First-principles data

gaseous LuMe3, name: trimethyllutetium by ωB97X-D3(BJ) -> zero-point energy 2.713 eV
Hf-substituted perovskite BaTiO3 (2 Hf on Ti sites per 8 formula units), one quasi-random cell, stress-free, space group Cm, pseudocubic axes a ≤ b ≤ c, single domain at 0 K and fixed strain by DFT-PBEsol (remark: the same calculation in r2SCAN+rVV10 missed its lab check; the cell is polar, so this may be a frozen ferroelectric's response) -> mean static permittivity 42.7, static permittivity along a 49.9, static permittivity along b 49.9, static permittivity along c 28.2
gaseous NiCl2(CO) by ωB97M(2)//PBE0-D3(BJ) (remark: a ground state's spin is unsure) -> energy of the broken-symmetry singlet relative to the triplet -5.7 kJ/mol
isolated slab with 8 metal-atom layers built from bulk ferroelectric Pca21 HfO2 in the (010) orientation, polar direction c, at the film's own equilibrium in-plane lattice, areas of the bulk-truncated cell, no surface passivation by r²SCAN+rVV10 (remark: not checked against measurements) -> effective coordination number in cation layer 1 (counted from the surface, mean of both faces) 5.4, effective coordination number in cation layer 2 (counted from the surface, mean of both faces) 6.8, effective coordination number in cation layer 3 (counted from the surface, mean of both faces) 6.9, effective coordination number in cation layer 4 (counted from the surface, mean of both faces) 6.8
Ag-doped Σ3 (111)[1-10] symmetric tilt grain boundary of fcc Cu, solute coverage of one atom per 0.66 nm² by RPBE (remark: only its sign in r2SCAN was checked against measurements) -> Rice-Wang change in the work of separation per solute atom (negative if embrittling) (solute at its most stable site on either fracture surface) -0.50 eV
the gas-phase dissociation Fe(C4H6)⁺ → Fe + 1,3-C4H6⁺, ligand: butadiene by ωB97M-V//ωB97X-D3(BJ) (remark: not checked against measurements; unsure, as CCSD(T) disagrees) -> dissociation energy at 0 K 3.25 eV
gas-phase reaction MoOCl4 + Si(NH2)(OSiH3)3 → MoO(NHSi(OSiH3)3)Cl3 + HCl, second reactant: a molecular model of an amino group on oxide; surface modeled: silicon oxynitride by ωB97X-D3(BJ) -> Mo-Cl distance (reacting bond in the first reactant) 2.27 Å, Mo-Cl Mayer bond order (reacting bond in the first reactant) 1.09, Hirshfeld charge on the Mo in the first reactant 0.82 e, H-N distance (reacting bond in the second reactant) 1.01 Å, H-N Mayer bond order (reacting bond in the second reactant) 0.93
a free-standing (11-20) film of 6 cation layers cut from α (corundum, R-3c) Al2O3, indexed on a 4.8 × 4.8 × 13.0 Å cell, with 1 × (O replaced by 2 F) on each face per 36 Å² cell by r²SCAN+rVV10 (remark: not checked against measurements) -> mean cation Bader charge in cation layer 1 (counted from the surface, mean of both faces) 2.52 e, mean cation Bader charge in cation layer 2 (counted from the surface, mean of both faces) 2.52 e, mean cation Bader charge in cation layer 3 (counted from the surface, mean of both faces) 2.52 e
gas-phase reaction Ti(vinyl)Cl3 → TiCl3 + vinyl by ωB97M(2)//PBE0-D3(BJ) (remark: not checked against measurements) -> bond dissociation enthalpy at 298 K 254.5 kJ/mol
isolated system of one neutral arsenic atom and one neutral indium atom, lowest-energy state found, with respect to the isolated atoms by scalar-relativistic r²SCAN (remark: not checked against measurements) -> interaction energy (0.7 Å apart) 778.3 eV, interaction energy (0.8 Å apart) 478.7 eV, interaction energy (0.9 Å apart) 292.4 eV, interaction energy (1 Å apart) 178.7 eV, interaction energy (1.1 Å apart) 110.9 eV, interaction energy (1.2 Å apart) 69.98 eV
diamond cubic Si [Fd-3m], B on Si's site next to a vacancy of Si, in its lowest form at each charge by DFT-r2SCAN (remark: the spin is unsure) -> transition level above valence band (0/-1) 0.52 eV, pressure coefficient of the transition level's height above the valence band (0/-1) 4 meV/GPa, pressure coefficient of the transition level's depth below the conduction band (0/-1) -21 meV/GPa
gaseous Si(SiH3)F, name: fluoro(silyl)silicon by ωB97M-V//ωB97X-D3(BJ) -> vertical ionization energy 8.57 eV, adiabatic ionization energy 8.19 eV
gaseous [YBr3]2 by PBE0-D3(BJ) -> dipole moment 0.06 D, HOMO energy -8.57 eV, calculated HOMO-LUMO gap 5.59 eV, zero-point energy 13.2 kJ/mol, standard entropy at 298 K 561 J/(mol K), harmonic wavenumber of the strongest infrared band 251 cm-1
strontium-doped HfO2, antipolar orthorhombic phase (Pbca), 3.12% of cation sites doped, 1.56% of oxygen sites vacant as compensation, εxx = εyy = -3% referred to the polar phase's (001) plane, this phase's own lowest-energy orientation, one SQS realization, Hf31SrO63 by HSE06 on r²SCAN+rVV10 geometries (remark: not checked against measurements) -> energy relative to the polar Pca21 film -98.3 meV per formula unit
isolated system of one neutral arsenic atom and one neutral krypton atom, lowest-energy state found, zero impact parameter, as a function of c.m. collision energy by scalar-relativistic CCSD(T) (remark: not checked against measurements) -> distance of closest approach (at 1000 eV) 0.613 Å
reaction WOBr3(g) → WBr3(g) + O(g) by ωB97M-V//ωB97X-D3(BJ) (remark: not checked against measurements) -> bond dissociation energy at 0 K 6.90 eV
ferroelectric LiTaO3 [R3c], Zn on Ta's site by r²SCAN with HSE06 band edges + a polaron self-interaction correction (remark: the host's gap is unsure; the carriers probably lie mostly on the host's atoms) -> transition level above valence band (-2/-3) 1.68 eV, transition level below conduction band (-2/-3) 3.76 eV
isolated system of one neutral manganese atom and one neutral rubidium atom, most stable electronic state found within the spin-unrestricted approach by scalar-relativistic r²SCAN -> expectation value of S² (3.25 Å apart) 12.03, expectation value of S² (3.5 Å apart) 12.03
a-InGaZnO4 (cooling rate 3 K/ps), interstitial H (charge 0; as H on metal; nearest metals Zn at 1.8 Å, Zn at 1.9 Å, In at 2.5 Å, Ga at 2.8 Å and Zn at 3.4 Å) by DFT-r2SCAN (remark: not checked against measurements; a learned potential made the glass; the structure isn't a minimum in HSE06; this form is never the stable one in HSE06) -> standard deviation of the whole ESR pattern from In, Ga and H hyperfine splittings 17.5 mT, standard deviation of the whole ESR pattern from In, Ga and H hyperfine splittings (without the nucleus that adds most) 9.2 mT, participation ratio of the spin (as a share of a cell of about 170 atoms) 0.048
bare Ru(0001) surface, surface Ru atom (bonded to 9 Ru, and to N of the adsorbate; 0.4 Å above the adsorbate-free surface's top heavy atom) beside reacted NF3 (split into N (on Ru) and 3 × F (on Ru)), areal coverage of 0.99 per square nanometer by RPBE ΔSCF on r²SCAN+rVV10 geometries (remark: its lab check passed, but had no case like this; other products may be lower) -> core-level Ru 3d5/2 binding energy (from the Fermi level, calibrated to one measured line) 280.91 eV, core-level Ru 3d5/2 binding-energy shift (relative to the substrate's own line) 0.91 eV
vertical stack of 4 WSe2 monolayers arranged as AbA CaC AbA BaB, stacking sequence read from the bottom up, capital letters denote anions by rev-vdW-DF2 with spin-orbit coupling (remark: not checked against measurements) -> valence band maximum relative to the vacuum above (at Γ) -5.069 eV, share of the valence band maximum on layer 1 from the bottom 8 %, share of the valence band maximum on layer 2 from the bottom 34 %, share of the valence band maximum on layer 3 from the bottom 45 %, share of the valence band maximum on layer 4 from the bottom 13 %, conduction band minimum relative to the vacuum above (at 0.56 of the way from Γ to K) -4.121 eV
gas-phase ion-pair formation e⁻ + OiPr → iPr⁺ + O⁻ + e⁻, parent molecule: isopropoxyl radical by r²SCAN-D4//ωB97X-D3(BJ) (remark: not checked against measurements) -> thermochemical threshold energy at 0 K 9.85 eV
gas-phase dissociation SnH(OMe)3⁺ → Sn(OMe)3⁺ + H by ωB97M-V//ωB97X-D3(BJ) (remark: not checked against measurements) -> dissociation energy at 0 K 1.44 eV
bare W(110), dicarbonyl(methylcyclopentadienyl)(nitrosyl)molybdenum adsorbed on a full inhibitor layer of (dimethylamino)trimethylsilane (bound by SiMe3(NMe2) → SiC5H14N* + ½ H2; 2.0 per nm²), less one molecule per cell,, 1.48 nm² cell by transition-state theory on optB88-vdW//r²SCAN+rVV10 (remark: not checked against measurements; with estimated vibrations) -> Arrhenius activation energy of molecular desorption (250 °C) 5.56 eV, log10 of the rate constant of molecular desorption in s⁻¹ (150 °C) -44.1, log10 of the rate constant of molecular desorption in s⁻¹ (250 °C) -31.4, log10 of the rate constant of molecular desorption in s⁻¹ (350 °C) -22.9